Computed values

YSO (#64)
functional: DFT-r2SCAN
enthalpy of formation: -2.92 eV atom⁻¹

Al2AsSb (#115)
functional: DFT-PBEsol
enthalpy of formation: -0.24 eV atom⁻¹

In5PSb4 (#82)
functional: DFT-r2SCAN
enthalpy of formation: -0.26 eV atom⁻¹

LuHfTaO6 (P42nm)
functional: MACE-MPA-0+D3(BJ) (machine-learned potential)
enthalpy of formation: -3.56 eV atom⁻¹

Pd3Ag3Sn2 (#187)
functional: SevenNet-l3i5 (machine-learned potential)
enthalpy of formation: -0.26 eV atom⁻¹

Sr2TiAlO6 (#225)
functional: OFR2
enthalpy of formation: -3.03 eV atom⁻¹

Al3Se2S2 (#12)
functional: SG4
enthalpy of formation: -0.80 eV atom⁻¹

InFeNAs (R3m)
functional: DFT-PBEsol
enthalpy of formation: 0.19 eV atom⁻¹

Ca2Sn3 (Immm)
functional: SOGGA
enthalpy of formation: -0.57 eV atom⁻¹

MgScZr (#129)
functional: r2SCAN-L
enthalpy of formation: -0.04 eV atom⁻¹

InScB2N4 (#121)
functional: DFT-r2SCAN
enthalpy of formation: -0.51 eV atom⁻¹

Ag2Au (#139)
functional: DFT-PBEsol
enthalpy of formation: -0.04 eV atom⁻¹

KHI2 (#140)
functional: r2SCAN+D3(BJ)-ATM
enthalpy of formation: -1.04 eV atom⁻¹

MoSSe (#156)
functional: DFT-r2SCAN
remark: doubtful: it includes the strain energy of another functional's geometry
enthalpy of formation: -0.86 eV atom⁻¹

KMgBiBr6 (#149)
functional: AM05
enthalpy of formation: -1.47 eV atom⁻¹

CdZn3S4 (#215)
functional: DFT-HSE06
remark: doubtful: it includes the strain energy of another functional's geometry
enthalpy of formation: -0.88 eV atom⁻¹

ZrTa2AlC2 (#186)
functional: r2SCAN-L
remark: doubtful: it includes the strain energy of another functional's geometry
enthalpy of formation: -0.70 eV atom⁻¹

GaAl2B2P5 (#160)
functional: DFT-PBEsol
enthalpy of formation: -0.25 eV atom⁻¹

HfZrS3Te (#156)
functional: rVV10
enthalpy of formation: -1.47 eV atom⁻¹

In4GaAs4Sb (R3m)
functional: AM05
remark: doubtful: it includes the strain energy of another functional's geometry
enthalpy of formation: -0.20 eV atom⁻¹

ZrMnAu4 (#12)
functional: DFT-PBEsol
enthalpy of formation: -0.34 eV atom⁻¹

HfMnRuRh (#216)
functional: DFT (LDA)
enthalpy of formation: -0.33 eV atom⁻¹

NbMo4Pt2Cu (#115)
functional: DFT-PBEsol
enthalpy of formation: -0.13 eV atom⁻¹

Ba2SrMgAg2 (I4/mmm)
functional: PET-MAD-S 1.6 (machine-learned potential)
enthalpy of formation: -0.19 eV atom⁻¹

HfV5 (#164)
functional: DFT-HSE06
enthalpy of formation: 0.14 eV atom⁻¹

InGaScP3 (#186)
functional: DFT-r2SCAN
enthalpy of formation: -0.63 eV atom⁻¹

ScInN2 (R-3m)
functional: optB86b-vdW
enthalpy of formation: -0.98 eV atom⁻¹

AgZn4Al2 (#12)
functional: PET-OMAD-S (machine-learned potential)
enthalpy of formation: 0.11 eV atom⁻¹

Al3PSb2 (#156)
functional: SevenNet-l3i5 (machine-learned potential)
enthalpy of formation: -0.26 eV atom⁻¹

CaZnGe (#129)
functional: MS2
remark: doubtful: it includes the strain energy of another functional's geometry
enthalpy of formation: -0.49 eV atom⁻¹

Sr4SnSi2GeO12 (#1)
functional: MACE-MPA-0 (machine-learned potential)
enthalpy of formation: -2.73 eV atom⁻¹

Sc3RuGaAl2Ge2 (#38)
functional: rSCAN
remark: doubtful: it includes the strain energy of another functional's geometry
enthalpy of formation: -0.84 eV atom⁻¹